| Formula | Case | Method | Remark | ALD process window, max. temperature (50–400 °C scanned) [°C] |
|---|---|---|---|---|
| thermal ALD of Rh on Rh(100) using CpRh(butadiene) followed by H2 | doses: 10 Pa for 2 s then 100 Pa for 10 s, with 5 s purges | a mean-field microkinetic model on optB88-vdW//rev-vdW-DF2 (worse than guessing on published processes) | this model missed its lab check; the precursor already loosens a ligand as it lands; the model has no sink for the precursor's carbon, so any that stays limits growth; no sign that the precursor is stable | 100 |